Calculated properties

w-AlN, (Ti(Al)–C(N)) defect complex, minimum-energy configuration at every charge state
functional: DD-r2SCAN
remark: not checked against measurements
relaxation volume in charge state 0: 5.9 Å³
rate of change of formation energy with (001) in-plane biaxial tensile strain at charge 0: -190 meV/%
slope of defect formation energy vs. axial tensile strain, uniaxial stress in the [100] direction, q = 0: -67 meV/%

Ni5Al3 [Cmmm, No. 65], off-center N_Ni, Ni at 4h, with b > a
functional: r2SCAN
Ω_rel (supercell size: 192 sites): 1.9 Å³
distance from the point-defect atom to the closest aluminum atom: 1.85 Å
distance of the N defect atom from the centre of its site: 1.26 Å
Bader charge of the N defect atom: -2.38 e

4H-SiC [P63mc], interstitial Mo, in the lowest form on its migration path
functional: HSE06
remark: a rival form or path lies close; not checked against measurements
ΔV_rel (q = +1, EF = EV): 14.5 Å³
relaxation volume of the defect with charge +1, electron chemical potential at the CBM: 14.9 Å³

InGaZnO4 [P2/m], Cr on Ga's site, with its cations ordered, in its lowest form at each charge
functional: r2SCAN
remark: not checked against measurements
relaxation volume in charge state 0: 0.9 Å³

monoclinic ZrO2, (H(i)–F(O)) defect complex, minimum-energy configuration at every charge state
functional: r2SCAN
remark: not checked against measurements
relaxation volume in charge state 0: 1.7 Å³
rate of change of formation energy with (001) in-plane biaxial tensile strain at charge 0: -39 meV/%
slope of defect formation energy vs. axial tensile strain, uniaxial stress in the [100] direction, q = 0: -26 meV/%

L12 Al3Sc [Pm-3m], Ni on Al's site
functional: PBEsol
remark: not checked against measurements
relaxation volume ΔV_rel: -6.1 Å³
lower bound over defect orientations of the formation energy change per unit tensile biaxial strain in the (001) plane: 32 meV/%
upper bound over defect orientations of the formation energy change per unit tensile biaxial strain in the (001) plane: 65 meV/%
dE_f/dε for uniaxial stress ∥ [100] (ε > 0 in tension, min. over orientations): 13 meV/%
strain sensitivity of the defect formation energy under [100] uniaxial tensile stress, signed maximum over orientations: 41 meV/%

Re2Al [I4/mmm, No. 139], off-center N_Re
functional: r2SCAN
Ω_rel (supercell size: 216 sites): 0.1 Å³
distance from the point-defect atom to the closest aluminum atom: 1.92 Å
distance of the N defect atom from the centre of its site: 1.40 Å
Bader charge of the N defect atom: -1.65 e

diamond (C), (B(C)–As(C)) defect complex, minimum-energy configuration at every charge state
functional: DD-r2SCAN
relaxation volume in charge state 0: 12.3 Å³
rate of change of formation energy with (001) in-plane biaxial tensile strain at charge 0: -645 meV/%
rate of change of the formation energy with uniaxial-stress tensile strain along [110], q = 0, lowest value over orientations: -320 meV/%
strain derivative of the defect formation energy for uniaxial stress along [110] (tensile strain positive), charge state 0, maximum over defect orientations: -318 meV/%

Ni2Al3 [P-3m1], off-center H on Al's site, the 2d Al site
functional: r2SCAN
Ω_rel (supercell size: 180 sites): -2.2 Å³
distance from the point-defect atom to the closest nickel atom: 1.61 Å
distance of the H defect atom from the centre of its site: 1.13 Å
Bader charge of the H defect atom: -0.31 e

Al3Lu [Pm-3m, No. 221], Al(Lu) center
functional: r2SCAN
Ω_rel (supercell size: 216 sites): -3.4 Å³
distance from the point-defect atom to the closest aluminum atom: 2.87 Å
Bader charge of the Al defect atom: 0.20 e

fluorite CaF2, (V(F)–V(Ca)) defect complex, minimum-energy configuration at every charge state
functional: DD-r2SCAN
remark: not checked against measurements
ΔV_rel (q = -1, EF = EV): 9.9 Å³
relaxation volume of the defect with charge -1, electron chemical potential at the CBM: -1.5 Å³
dΔE_f/dε for (001) in-plane biaxial strain (positive in tension), q = -1, εF = 0 at the VBM: -84 meV/%
strain derivative of the defect formation energy for uniaxial stress along [110] (tensile strain positive), charge state -1, EF at the VBM, minimum over defect orientations: -33 meV/%
formation energy change per unit tensile strain under [110] uniaxial stress, highest value over orientations, q = -1, EF at the valence band maximum: -13 meV/%

AlP [F-43m, No. 216], In_Al at the (111) intrinsic stacking fault, defect charge of 0
functional: r2SCAN (VASP)
defect relaxation volume away from the fault, in the bulk-like region: 8.8 Å³